a-Zn$_{0.75}$Sn$_{0.25}$O$_{1.25}$ by r²SCAN (remark: a learned potential made the glass) → low-frequency dielectric constant 12.986
a-Ge$_{24}$Se$_{24}$Si$_{26}$Te$_{26}$ by r²SCAN (remark: a learned potential made the glass) → low-frequency dielectric constant 12.045
a-Si$_{0.69}$Mg$_{0.23}$B$_{0.08}$O$_{x}$N$_{y}$ (N/(N+O) = 0.05) by r²SCAN (remark: a learned potential made the glass) → low-frequency dielectric constant 5.425
a-Zr$_{0.85}$Ti$_{0.09}$Al$_{0.06}$O$_{1.97}$ by r²SCAN (remark: a learned potential made the glass) → low-frequency dielectric constant 23.772
a-Ga$_{2}$O$_{3}$-SnO$_{2}$-SiO$_{2}$ (36.1 mol% Ga$_{2}$O$_{3}$ and 17.7 mol% SiO$_{2}$, balance SnO$_{2}$) by r²SCAN (remark: a learned potential made the glass) → low-frequency dielectric constant 11.747
amorphous Si71Sr15Al14 oxynitride with 50% N by r²SCAN (remark: a learned potential made the glass) → low-frequency dielectric constant 8.418
a-HfO$_{2}$-Al$_{2}$O$_{3}$-ZrO$_{2}$ (23 mol% ZrO$_{2}$ and 21.2 mol% Al$_{2}$O$_{3}$, balance HfO$_{2}$) by r²SCAN (remark: a learned potential made the glass) → low-frequency dielectric constant 17.581
amorphous Sn53Zn40Ge7 oxide by r²SCAN (remark: a learned potential made the glass) → low-frequency dielectric constant 14.437
a-As$_{6}$Ge$_{11}$Se$_{74}$Te$_{9}$ by r²SCAN (remark: a learned potential made the glass) → low-frequency dielectric constant 10.482
amorphous Sn52In24Mg24 oxide by r²SCAN (remark: a learned potential made the glass) → low-frequency dielectric constant 14.714
amorphous Al61Zr30Si9 oxide by r²SCAN (remark: a learned potential made the glass) → low-frequency dielectric constant 11.732
a-SiO$_{2}$-Al$_{2}$O$_{3}$-B$_{2}$O$_{3}$ (23.7 mol% Al$_{2}$O$_{3}$ and 7.9 mol% B$_{2}$O$_{3}$, balance SiO$_{2}$) by r²SCAN (remark: a learned potential made the glass) → low-frequency dielectric constant 4.949
a-Y$_{0.79}$Al$_{0.16}$La$_{0.05}$O$_{1.5}$ by r²SCAN (remark: a learned potential made the glass) → low-frequency dielectric constant 17.459
a-Ga$_{2}$O$_{3}$-SnO$_{2}$-ZnO (30 mol% ZnO and 25 mol% Ga$_{2}$O$_{3}$, balance SnO$_{2}$) by r²SCAN (remark: a learned potential made the glass) → low-frequency dielectric constant 12.695
amorphous Y56Zr44 oxide by r²SCAN (remark: a learned potential made the glass) → low-frequency dielectric constant 21.896
a-Hf$_{0.73}$Ba$_{0.27}$O$_{x}$N$_{y}$ (N/(N+O) = 0.49) by r²SCAN (remark: a learned potential made the glass) → low-frequency dielectric constant 20.667